Calculated properties

hexagonal Ca<sub>2</sub>Hg<sub>2</sub>CTe [P-6], on the lattice of Ca2Hg2CSe by DFT-PBE -> mean nearest-neighbor separation 2.796 angstrom, average of the 9 shortest interatomic distances from the Te site 3.143 angstrom
monoclinic Pd<sub>2</sub>CoNiO<sub>4</sub> [P2/m], -4.5% uniaxial strain along [001], other dimensions held by DFT-PBEsol -> mean nearest-neighbor separation 1.874 angstrom, shortest Pd–neighbor distance in the first coordination shell 1.912 angstrom, maximum distance from Pd to its first-shell neighbors 1.913 angstrom
SnO2 [P3221], on the lattice of TiO2 by DFT-PBE -> mean nearest-neighbor separation 1.972 angstrom, average of the 4 shortest interatomic distances from the Sn site 1.974 angstrom
trigonal SnReS<sub>3</sub>Se [P3m1], +1.5% biaxial strain in the (0001) plane, other dimensions held by PBE+D3(BJ) -> mean nearest-neighbor separation 2.534 angstrom, shortest S–neighbor distance in the first coordination shell 2.432 angstrom, maximum distance from S to its first-shell neighbors 2.604 angstrom
VPt<sub>2</sub>Te<sub>6</sub>, 2D sheet by DFT-PBE -> mean nearest-neighbor separation 2.700 angstrom, vertical height h between the lowest and highest atoms 3.201 angstrom, lattice parameter along the a axis 3.871 angstrom, length of lattice vector b 20.28 angstrom, average of the 3 shortest interatomic distances from the Te site 2.715 angstrom
tetragonal LuNbO<sub>4</sub> [P-4m2], on the lattice of VNbO4 by DFT-PBE -> mean nearest-neighbor separation 2.052 angstrom, average of the 4 shortest interatomic distances from the Lu site 2.113 angstrom
monoclinic BiSb<sub>3</sub>Te<sub>6</sub> [Cm], +2.4% biaxial strain in the (100) plane, other dimensions held by PBE+D3(BJ) -> mean nearest-neighbor separation 3.064 angstrom, shortest Bi–neighbor distance in the first coordination shell 3.101 angstrom, maximum distance from Bi to its first-shell neighbors 3.237 angstrom
orthorhombic Ba<sub>2</sub>TiSnO<sub>6</sub> [Amm2], +2.4% uniaxial strain along [100], other dimensions held by DFT-PBEsol -> mean nearest-neighbor separation 2.132 angstrom, shortest Sn–neighbor distance in the first coordination shell 2.041 angstrom, maximum distance from Sn to its first-shell neighbors 2.137 angstrom
tetragonal SnCuO<sub>2</sub> [P4mm], on the lattice of SnCdO2 by r²SCAN+D3(BJ) -> mean nearest-neighbor separation 2.036 angstrom, average of the 4 shortest interatomic distances from the Cu site 1.967 angstrom
monoclinic ordered Sn<sub>0.4</sub>Si<sub>0.6</sub> [C2/m], on the lattice of Ge2Si3 by DFT-PBEsol -> mean nearest-neighbor separation 2.352 angstrom, average of the 4 shortest interatomic distances from the Sn site 2.421 angstrom
NbSe<sub>2</sub>, 2D sheet, -0.5% biaxial strain in its plane by DFT (r2SCAN) -> mean nearest-neighbor separation 2.602 angstrom, vertical height h between the lowest and highest atoms 3.331 angstrom, shortest Se–neighbor distance in the first coordination shell 2.602 angstrom, maximum distance from Se to its first-shell neighbors 2.602 angstrom
monoclinic Cr<sub>3</sub>WMo<sub>2</sub>N<sub>6</sub> [Cm], -3% uniaxial strain along [010], other dimensions held by DFT-PBEsol -> mean nearest-neighbor separation 2.023 angstrom, shortest Mo–neighbor distance in the first coordination shell 2.028 angstrom, maximum distance from Mo to its first-shell neighbors 2.158 angstrom
CrNbS4, sheet, on the lattice of CrNbSe4 by DFT-PBE -> mean nearest-neighbor separation 2.423 angstrom, vertical height h between the lowest and highest atoms 2.877 angstrom, average of the 3 shortest interatomic distances from the S site 2.446 angstrom
Al<sub>4</sub>TeSe<sub>2</sub>S, 2D sheet, +3% biaxial strain in its plane by DFT (LDA) -> mean nearest-neighbor separation 2.442 angstrom, vertical height h between the lowest and highest atoms 5.013 angstrom, shortest Te–neighbor distance in the first coordination shell 2.640 angstrom, maximum distance from Te to its first-shell neighbors 2.670 angstrom
Pb4Sn3Se7 [R-3m], +2% biaxial strain in the (0001) plane, other dimensions held by DFT (LDA) -> mean nearest-neighbor separation 3.017 angstrom, shortest Se–neighbor distance in the first coordination shell 2.995 angstrom, maximum distance from Se to its first-shell neighbors 3.058 angstrom
tetragonal NbAs [I4<sub>1</sub>md], on the lattice of NbP by DFT-PBEsol -> mean nearest-neighbor separation 2.521 angstrom, average of the 6 shortest interatomic distances from the As site 2.522 angstrom
cubic double perovskite Ba<sub>2</sub>YNbO<sub>6</sub>, +1.5% uniaxial strain along [111], other dimensions held by DFT-PBE -> mean nearest-neighbor separation 2.238 angstrom, shortest Y–neighbor distance in the first coordination shell 2.259 angstrom, maximum distance from Y to its first-shell neighbors 2.259 angstrom
Cs3ZnCl5 [I4/mcm], +1.5% uniaxial strain along [100], other dimensions held by DFT-PBEsol -> mean nearest-neighbor separation 2.788 angstrom, shortest Cs–neighbor distance in the first coordination shell 3.399 angstrom, maximum distance from Cs to its first-shell neighbors 3.829 angstrom
trigonal ordered Sn<sub>0.25</sub>Ge<sub>0.75</sub> [P3m1], +4.5% shear strain between [1-100] and [11-20] by DFT-PBEsol -> mean nearest-neighbor separation 2.516 angstrom, shortest Sn–neighbor distance in the first coordination shell 2.586 angstrom, maximum distance from Sn to its first-shell neighbors 2.662 angstrom
cubic MnFeAuAl [F-43m], on the lattice of MnFeNiAl by DFT-PBEsol -> mean nearest-neighbor separation 2.451 angstrom, average of the 8 shortest interatomic distances from the Au site 2.451 angstrom
VO<sub>2</sub>(R), +1.6% biaxial strain in the (100) plane, other dimensions held by DFT-PBEsol -> mean nearest-neighbor separation 1.923 angstrom, shortest O–neighbor distance in the first coordination shell 1.923 angstrom, maximum distance from O to its first-shell neighbors 1.945 angstrom
monoclinic Sn<sub>2</sub>Ge<sub>2</sub>SSe<sub>3</sub> [Pm], +2.4% biaxial strain in the (001) plane, other dimensions held by rev-vdW-DF2 -> mean nearest-neighbor separation 2.645 angstrom, shortest S–neighbor distance in the first coordination shell 2.421 angstrom, maximum distance from S to its first-shell neighbors 2.556 angstrom
NaSbSe2 [R-3m], on the lattice of NaAsSe2 by DFT-PBEsol -> mean nearest-neighbor separation 2.821 angstrom, average of the 6 shortest interatomic distances from the Sb site 2.806 angstrom
orthorhombic Zr<sub>2</sub>SiN<sub>4</sub> [Imma], on the lattice of Ge2SiN4 by DFT-PBEsol -> mean nearest-neighbor separation 1.853 angstrom, mean first-shell distance at the Zr site 1.989 angstrom